Calculated properties

1. Co2Al5 [R-3m], (11-20) surface, 6.9 Å film: BEEF-vdW (remark: doubtful: it includes the strain energy of another functional's geometry) surface energy 1.56 J/m²
2. RuIr [P-3m1], (10-10) facet, slab thickness = 9.4 Å: PET-OMAD-S (machine-learned potential) surface energy 2.98 J/m²
3. PuOBr [P4/nmm], (100) facet, slab thickness = 10.1 Å: r²SCAN (remark: doubtful: it includes the strain energy of another functional's geometry) surface energy 0.65 J/m²
4. CaAuAgIn [F-43m], (110) facet, slab thickness = 4.9 Å: optB88-vdW (remark: doubtful: it includes the strain energy of another functional's geometry) surface energy 0.80 J/m²
5. Nb<sub>5</sub>Ir<sub>4</sub>Pd [P4/mmm], (101) facet, slab thickness = 5.6 Å: SOGGA (remark: doubtful: it includes the strain energy of another functional's geometry) surface energy 3.20 J/m²
6. β-NaFeO2-type CdGeN<sub>2</sub>, (010) facet, slab thickness = 13.7 Å: LDA (remark: doubtful: it includes the strain energy of another functional's geometry) surface energy 1.78 J/m²
7. Sc<sub>3</sub>AsTe<sub>2</sub> [C2/c], (010) facet, slab thickness = 12.0 Å: r²SCAN-L (remark: doubtful: it includes the strain energy of another functional's geometry) surface energy 1.13 J/m²
8. Ta<sub>2</sub>Mo<sub>3</sub> [R-3m], (0001) facet, slab thickness = 9.3 Å: AM05 (remark: doubtful: it includes the strain energy of another functional's geometry) surface energy 3.82 J/m²
9. SrNiCuSi [R3m], (11-20) facet, slab thickness = 10.1 Å: PBEsol surface energy 1.30 J/m²
10. Pd<sub>5</sub>AuAl<sub>6</sub> [P2/m], (001) facet, slab thickness = 13.0 Å: HSEsol (remark: doubtful: it includes the strain energy of another functional's geometry) surface energy 1.45 J/m²
11. NaCdSbS<sub>3</sub> [C2/c], (001) facet, slab thickness = 16.5 Å: PBEsol surface energy 0.14 J/m²
12. TiNbMoAl [P4mm], (110) facet, slab thickness = 9.2 Å: PBEsol surface energy 2.35 J/m²
13. Pd<sub>8</sub>Si<sub>2</sub>S [C2/m], (110) facet, slab thickness = 3.8 Å: r²SCAN surface energy 1.40 J/m²
14. CuInSn<sub>2</sub> [P4/mmm], (110) facet, slab thickness = 11.3 Å: r²SCAN+SOC surface energy 0.33 J/m²
15. Na4TlI5 [Immm], (010) surface, 6.6 Å film: MS-B86bl (remark: doubtful: it includes the strain energy of another functional's geometry) surface energy 0.02 J/m²
16. ordered In<sub>0.75</sub>Ga<sub>0.25</sub>N [R-3m], (11-20) facet, slab thickness = 6.4 Å: r²SCAN surface energy 1.56 J/m²
17. BaBePH [P3m1], (11-20) facet, slab thickness = 17.9 Å: PET-MAD-S 1.6 (machine-learned potential) surface energy 0.62 J/m²
18. SrRhAuGa<sub>2</sub> [P4/nmm], (110) facet, slab thickness = 4.4 Å: PBEsol surface energy 1.14 J/m²
19. Sc<sub>4</sub>SbBi<sub>3</sub> [P2/c], (010) facet, slab thickness = 8.3 Å: HISS (remark: doubtful: it includes the strain energy of another functional's geometry) surface energy 0.99 J/m²
20. CaCuIn<sub>2</sub> [Cmcm], (010) facet, slab thickness = 16.0 Å: MACE-MPA-0 (machine-learned potential) surface energy 0.62 J/m²
21. Mn<sub>2</sub>CoAl<sub>2</sub>B<sub>2</sub> [Cmmm], (100) facet, slab thickness = 5.7 Å: PET-OMat-S (machine-learned potential) surface energy 2.91 J/m²
22. SrCu<sub>3</sub>Ge<sub>2</sub> [C2/m], (110) facet, slab thickness = 11.6 Å: r²SCAN surface energy 1.10 J/m²
23. Y<sub>2</sub>Ni<sub>2</sub>Te [P-6m2], (11-20) facet, slab thickness = 8.0 Å: PBEsol surface energy 1.24 J/m²
24. IrGaGe<sub>2</sub> [Cmcm], (110) facet, slab thickness = 7.1 Å: HSE06 (remark: doubtful: it includes the strain energy of another functional's geometry) surface energy 1.33 J/m²